DFT results

An O atom (bonded to 3 In and 1 Zn; 3.25 Å from the defect) at an O vacancy (charge +2; the missing O was bonded to 2 In, 1 Ga and 1 Zn; nearest metals Ga at 2.1 Å, In at 2.4 Å, Zn at 2.6 Å, In at 2.8 Å and Zn at 3.2 Å) in amorphous form of InGaZnO₄ was studied in LAK on r2SCAN geometries (remark: such values missed their lab check; a learned potential made the glass; includes a lasting rearrangement of the glass), where its nuclear quadrupole coupling constant C_Q of ¹⁷O equals -2.47 MHz.
An O atom (bonded to 3 Zn; 3.28 Å from the defect) at an O vacancy holding two H (charge 0; as two H on metals; the missing O was bonded to 1 In, 1 Ga and 2 Zn; nearest metals Ga at 1.9 Å, Zn at 2.1 Å, Zn at 2.1 Å, In at 2.4 Å and Zn at 3.3 Å) in amorphous In-Ga-Zn oxide (In:Ga:Zn = 2:1:3) was studied in LAK on r2SCAN geometries (remark: such values missed their lab check; a learned potential made the glass), where its nuclear quadrupole coupling constant C_Q of ¹⁷O equals -1.94 MHz.
An O atom (bonded to 3 Ga at 1.85 to 1.94 Å) in a-InGaZnO (In:Ga:Zn = 1:3:2) (quenched, defect-free, sample ID 5) was studied in r2SCAN with semicore states (remark: such values missed their lab check; a learned potential made the glass), where its nuclear quadrupole coupling constant C_Q of ¹⁷O equals 5.04 MHz.